Computed values

An Au-for-Zn substitution (Au_Zn) (4-fold site) in Sr2Pt4Zn3Ga intermetallic in C222 (substituted fraction x = 1/9) was studied in HSE, where its ΔE_sub equals 0.7 eV.

Within GGA-PBEsol, a (001) slab of Fe2Co intermetallic in Fmmm (11.9 Å thick) is found to have a near-EF spin polarization of -48.05 % and a highest spin magnetic moment among all atomic sites of 2.631 Bohr magnetons.

Within GGA-PBEsol, a (001) slab of ScPdGa intermetallic in Pnma (11.2 Å thick) is found to have a calculated VBM–CBM gap of 0.0 eV.

A Co-for-Sn substitution (Co_Sn) in rock-salt tin(II) selenide in Fm-3m (12.5% Co substitution) was studied in r²SCAN (remark: doubtful: the cell isn't fully relaxed), where its net spin magnetisation per cell equals 2.969 Bohr magnetons and its highest spin magnetic moment among all atomic sites equals 2.410 Bohr magnetons.

A (010) film of Rh3CuZn2 (about 13 Å thick ({110} on the underlying cubic axes), with Ni for the outermost Cu) was studied in r²SCAN (remark: doubtful), where its E_vac − EF equals 4.8 eV.

Within GGA-PBEsol, an In-for-Al substitution (In_Al) (next to 9 Al and 3 Cu) in Ti4CuAl3 intermetallic in P3m1 (substituted fraction x = 1/12) is found to have a ΔE_sub of 0.6 eV.

A (001) slab of niobium vanadium silicide NbVSi in Pnma (7.9 Å thick) was studied in GGA-PBEsol, where its surface energy per unit area equals 3.0 J m⁻².

Pd substituting for Pt (next to 6 Te) in mitrofanovite Pt3Te4 in R-3m (8.33% Pd) was studied in rev-vdW-DF2, where its density of electronic states g(E) within roughly 0.4 eV on either side of the Fermi level equals 0.347 states/eV per atom.

Sb substituting for Se in Cu3AsSe4 in P-43m (1 in 16) was studied in r²SCAN+D3(BJ)-ATM (remark: doubtful: it includes the strain energy of another functional's geometry), where its ΔE_sub equals 1.0 eV.

A neutral missing Rh atom (v_Rh) in Ir2RhAl3 intermetallic in P4/mmm (periodic cell with 24 atoms) was studied in HSE, where its density of electronic states g(E) within roughly 0.4 eV on either side of the Fermi level equals 0.183 states/eV per atom.

Within r²SCAN, a Cd-for-In substitution (Cd_In) (site 1 of 6) in In3PAsSb in Pm (16.7% Cd substitution) is found to have an a-axis length of 7.627 Å, a b of 4.328 Å, a c-axis lattice parameter of 10.68 Å, an average of the 4 shortest interatomic distances from the doping site of 2.638 Å and a volume change per atom of -0.918 %.

Within r²SCAN, Y2PdPtAs2 in Pmc21 is found to have a volume per atom of 20 Å3/atom.

A neutral missing O atom (v_O) in strontium iridium cobalt oxide SrIrCoO6 in P312 (periodic cell with 27 atoms) was studied in GGA-PBEsol, where its density of electronic states g(E) within roughly 0.4 eV on either side of the Fermi level equals 0.669 states/eV per atom.

Within r²SCAN+rVV10, an In-for-Sn substitution (In_Sn) (site 1 of 2) in molybdenum rhenium tin sulfide MoReSn2S8 in P1 (substituted fraction x = 1/6) is found to have an a-axis length of 3.330 Å, a b of 6.201 Å, a c-axis lattice parameter of 12.35 Å, an average of the 6 shortest interatomic distances from the doping site of 2.647 Å and a volume change per atom of -0.085 %.

Within HSE, a (110) slab of WCo3Al2 intermetallic in P4/mmm (5.8 Å thick) is found to have a calculated VBM–CBM gap of 0.0 eV.

Within GGA-PBEsol, Co substituting for Cu in orthorhombic Cu2GeSe3 in Imm2 (10% Co) is found to have a density of electronic states g(E) within roughly 0.4 eV on either side of the Fermi level of 0.248 states/eV per atom, a near-EF spin polarization of -17.30 %, a net spin magnetisation per cell of 2.015 Bohr magnetons and a highest spin magnetic moment among all atomic sites of 1.578 Bohr magnetons.

SnSiO4 in F-43m was studied in MACE-MPA-0 (machine-learned potential), where its ΔE_mix vs. Fd-3m SiO2 and Fd-3m SnO2 equals 39.00 meV per atom.

A (110) slab of calcium lanthanum germanide Ca3LaGe2 in Pmc21 (12.7 Å thick) was studied in PET-MAD-S 1.6 (machine-learned potential), where its surface energy per unit area equals 1.0 J m⁻².

Cd substituting for Sb in LaAuSb in P63/mmc (1 in 12) was studied in BEEF-vdW (remark: doubtful: it includes the strain energy of another functional's geometry), where its ΔE_sub equals 1.5 eV.

Neutral vanadium on the Pd site (14-fold site) in V3Pd4 intermetallic in P6/mmm (28-atom supercell, Pd-rich conditions) was studied in HSE (remark: doubtful: it includes the strain energy of another functional's geometry), where its defect formation enthalpy ΔHf equals 1.1 eV.

EuZnCuGa2 intermetallic in I212121 was studied in HISS (remark: doubtful: it includes the strain energy of another functional's geometry), where its ΔE_mix vs. P4/nmm EuCu2Ga2 and P4/nmm EuZn2Ga2 equals 0.433 meV per atom.

A (110) slab of Ba5AgZn4 intermetallic in P4/mmm (11.3 Å thick) was studied in r²SCAN, where its E_vac − EF equals 2.4 eV.

Within r²SCAN, an isolated sheet of platinum palladium selenide PtPd3Se8 in C2/m (1 layer thick) is found to have an ionization potential of 5.7 eV.

Within r²SCAN, neutral Co on the Mn site (Co_Mn) in Ti2MnIr2CoAl2 in P-4m2 (periodic cell with 32 atoms) (remark: doubtful) is found to have an average outward breathing displacement of the defect's nearest neighbours of -0.019 Å and a maximum change in position of a host atom of 0.073 Å.